Experimentally, bulk Co (A1, Fm-3m) has a band gap of 0 eV (metallic, no gap). Calculations on face-centered cubic Co (111) (t_film = 12.2 Å) with WC yield a calculated band gap of 0.00 eV. Calculations on a 2D sheet of ordered GaTe0.25Se0.75 (P2/m, No. 10) (N = 2 layers) with PBE+D3(BJ) yield a calculated band gap of 1.25 eV. Calculations on the (11-20) surface of B2AlAsSb2 (P3m1) (5.7 Å film) with HSE06+D3(BJ) (remark: doubtful: the run may have ended in a false, metastable or unconverged electronic or spin state) yield a calculated band gap of 0.00 eV. With HSE06@PBE, we obtain for a 2D sheet of Ga3In3S2Se4 (Cm, No. 8) (1 ML) a calculated band gap of 2.42 eV.